Calculated properties

r2SCAN meta-GGA run on Ti₃MnC₄ (space group Cmmm, orthorhombic) finished: formation energy from the elements = -0.67 eV atom⁻¹
r2SCAN meta-GGA run on ScCrCAs (space group P6₃mc, hexagonal) finished: site magnetic moment (max.) = 2.01 μ_B, volume magnetization μ0M = 0.00 T, absolute spin polarisation at the Fermi level = 0.00 %, ferromagnetic stabilization energy relative to the lowest competing magnetic order = -40 meV per magnetic atom
r2SCAN+U run on Be2V(PO4)2 (space group P21/c) finished: site magnetic moment (max.) = 2.19 μ_B, volume magnetization μ0M = 0.00 T, ferromagnetic stabilization energy relative to the lowest competing magnetic order = -7 meV per magnetic atom
r2SCAN+rVV10 run on CuInAlTe₄ (space group P4/nmm, tetragonal) finished: magnetization M = 0.00 μ_B/atom
r2SCAN meta-GGA run on Mn₃AlAs₃ (space group C222₁, orthorhombic) finished: density ρ = 4.69 g/cm³, decomposition energy (negative if stable) = 23 meV atom⁻¹, cohesive energy per atom = 3.59 eV atom⁻¹
r2SCAN+DMFT at 600 K with a fixed double counting run on Fe₂NbN₂ (space group P3̄, trigonal), double counting: fixed, bands: r2scan, kelvin: 600 finished: proportion of states on the magnetic ions at the poorer edge of the DMFT band gap, defined as 0 if the gap is absent or set by a broad band = 0.00 %
r2SCAN+U run on 4H-BaMnO3 (space group P63/mmc) finished: calculated minimum vertical gap between the valence and conduction bands = 2.22 eV
HSE06 hybrid DFT run on NaC₂O₂ (space group P2₁/c, monoclinic) finished: calculated VBM–CBM gap = 4.06 eV
r2SCAN meta-GGA run on V₃FeNi₂Si₃ (space group Amm2, orthorhombic) finished: magnetization M = 0.00 μ_B/atom
r2SCAN meta-GGA run on Nb₂CN (space group R3̄m, rhombohedral) finished: density ρ = 8.02 g/cm³, decomposition energy (negative if stable) = 83 meV atom⁻¹, cohesive energy per atom = 7.22 eV atom⁻¹, DOS(EF) = 0.46 per eV per atom
r2SCAN+rVV10 run on InVTe₃ (space group P2₁/m, monoclinic) (remark: the magnetic order is undecided) finished: magnetization M = 0.46 μ_B/atom
r2SCAN meta-GGA run on InSi6 (space group Cmcm) finished: formation energy from the elements = 0.20 eV atom⁻¹
r2SCAN+rVV10 run on Ag2GaAlTe4 (space group I-4) finished: density ρ = 5.64 g/cm³, decomposition energy (negative if stable) = 0 meV atom⁻¹, cohesive energy per atom = 3.22 eV atom⁻¹
r2SCAN meta-GGA run on α-lithium alanate, (011) slab finished: surface energy σ = 0.21 J/m²
r2SCAN+rVV10 run on FeAlSb (space group F4̄3m, cubic) finished: site magnetic moment (max.) = 2.13 μ_B, volume magnetization μ0M = 0.00 T, absolute spin polarisation at the Fermi level = 0.00 %, ferromagnetic stabilization energy relative to the lowest competing magnetic order = -50 meV per magnetic atom
r2SCAN meta-GGA run on Sr₄Y₄Mn₂Fe₃Zr₃O₂₄ (space group P2₁/c, monoclinic) finished: bulk modulus B = 174 GPa
r2SCAN meta-GGA run on Th₂MoOs₃ (space group R3̄m, rhombohedral) finished: magnetization M = 0.00 μ_B/atom
r2SCAN+rVV10 run on Ti₃NbAs₅ (space group C2/m, monoclinic) finished: formation energy from the elements = -0.82 eV atom⁻¹
r2SCAN meta-GGA run on La₄Mn₃AlSi₄B₁₂ (space group C222, orthorhombic), (110) slab finished: work function Φ = 3.59 eV
r2SCAN meta-GGA run on AgPtAuO₂ (space group P2/m, monoclinic) finished: mean atomic volume = 16.1 Å³/atom
r2SCAN meta-GGA run on V₂GaSn (space group P4/mmm, tetragonal) finished: formation energy from the elements = -0.07 eV atom⁻¹
r2SCAN meta-GGA run on MnOsB₂ (space group P6̄m2, hexagonal) finished: site magnetic moment (max.) = 3.78 μ_B, volume magnetization μ0M = 0.00 T, absolute spin polarisation at the Fermi level = 0.00 %, ferromagnetic stabilization energy relative to the lowest competing magnetic order = -22 meV per magnetic atom
r2SCAN meta-GGA run on Zr₃Nb₄N₈ (space group P2/m, monoclinic) finished: formation energy from the elements = -1.50 eV atom⁻¹
r2SCAN+rVV10 run on AgCuCdGeSe₄ (space group I4̄, tetragonal) finished: density ρ = 5.75 g/cm³, decomposition energy (negative if stable) = 13 meV atom⁻¹, cohesive energy per atom = 3.31 eV atom⁻¹
r2SCAN+U run on K₂CuCl₄ (space group P4₂/mnm, tetragonal) finished: calculated minimum vertical gap between the valence and conduction bands = 1.55 eV
HSE06 hybrid DFT run on K₈Sr₂W₄ReO₂₀(AsO₄) (space group P1, triclinic), no spin finished: calculated VBM–CBM gap = 3.92 eV
r2SCAN+rVV10 run on CaBi₂O₄ (space group C2/m, monoclinic) finished: mean atomic volume = 16.9 Å³/atom
DFT (PBEsol) run on Mn₂NbAl (space group Fm3̄m, cubic) finished: density ρ = 7.32 g/cm³, decomposition energy (negative if stable) = 20 meV atom⁻¹, DOS(EF) = 0.75 per eV per atom
PBEsol+DMFT at 600 K run on Ca4RuO6 (space group R-3c) finished: proportion of states on the magnetic ions at the poorer edge of the DMFT band gap, defined as 0 if the gap is absent or set by a broad band = 70 %
r2SCAN+rVV10 run on LaHf3As4 (space group P-3m1) finished: mean atomic volume = 21.7 Å³/atom
r2SCAN+rVV10 run on Ta₂NO₇ (space group P1̄, triclinic) finished: formation energy from the elements = -2.23 eV atom⁻¹
r2SCAN meta-GGA run on La2Re2O7 (space group Fd-3m) finished: modulus of rigidity = 81 GPa, E-modulus = 214 GPa